Computed values

At the RPBE//rev-vdW-DF2 level, the reaction MoCp(CO)2(NO)(g) + 5 O2(g) → Mo(s) + 6 CO2(g) + CO(g) + 5/2 H2(g) + 1/2 N2(g) (remark: this method missed its lab check, putting depositions too far uphill) shows a reaction energy from total electronic energies of -20.46 eV, a thermodynamic driving force as ΔG of reaction at 200 °C, each gas at 1 bar of -23.07 eV, a thermodynamic driving force as ΔG of reaction at 300 °C, each gas at 1 bar of -23.53 eV and a thermodynamic driving force as ΔG of reaction at 400 °C, each gas at 1 bar of -24.00 eV.

According to r2SCAN+rVV10//rev-vdW-DF2, the reaction Ru(C6H6)(chd)(g) + 2 H2(g) → Ru(s) + C6H6(g) + 3 C2H4(g) (chd: 1,3-cyclohexadiene) (remark: this method missed its lab check, putting depositions too far uphill) has a reaction energy from total electronic energies of -0.30 eV, a thermodynamic driving force as ΔG of reaction at 200 °C, each gas at 1 bar of -1.31 eV, a thermodynamic driving force as ΔG of reaction at 300 °C, each gas at 1 bar of -1.56 eV and a thermodynamic driving force as ΔG of reaction at 400 °C, each gas at 1 bar of -1.79 eV.

According to RPBE//rev-vdW-DF2, the reaction IrF6(g) + 3 SiH(CH3)3(g) → Ir(s) + 3 SiF(CH3)3(g) + 3 HF(g) (remark: this method missed its lab check, putting depositions too far uphill) has a reaction energy from total electronic energies of -9.69 eV, a thermodynamic driving force as ΔG of reaction at 200 °C, each gas at 1 bar of -10.89 eV, a thermodynamic driving force as ΔG of reaction at 300 °C, each gas at 1 bar of -11.17 eV and a thermodynamic driving force as ΔG of reaction at 400 °C, each gas at 1 bar of -11.45 eV.

At the RPBE//rev-vdW-DF2 level, the reaction Rh(acac)(cod)(g) + 3/4 CH3OH(g) → Rh(s) + CH2CO(g) + 5 C2H4(g) + 7/4 CO(g) (acac: acetylacetonate, cod: 1,5-cyclooctadiene) (remark: this method missed its lab check, putting depositions too far uphill) shows a reaction energy from total electronic energies of 4.20 eV, a thermodynamic driving force as ΔG of reaction at 200 °C, each gas at 1 bar of -1.35 eV, a thermodynamic driving force as ΔG of reaction at 300 °C, each gas at 1 bar of -2.38 eV and a thermodynamic driving force as ΔG of reaction at 400 °C, each gas at 1 bar of -3.39 eV.

According to r2SCAN+rVV10//rev-vdW-DF2, the gas-to-solid reaction forming one NiSi₂(s) from Ni(PF₃)₄(g) and 2 SiH₄(g), with 4 PF₃(g) and 4 H₂(g) as by-products (remark: this method missed its lab check, putting depositions too far uphill) has a reaction energy from total electronic energies of 1.21 eV, a thermodynamic driving force as ΔG of reaction at 200 °C, each gas at 1 bar of -2.33 eV, a thermodynamic driving force as ΔG of reaction at 300 °C, each gas at 1 bar of -2.99 eV and a thermodynamic driving force as ΔG of reaction at 400 °C, each gas at 1 bar of -3.65 eV.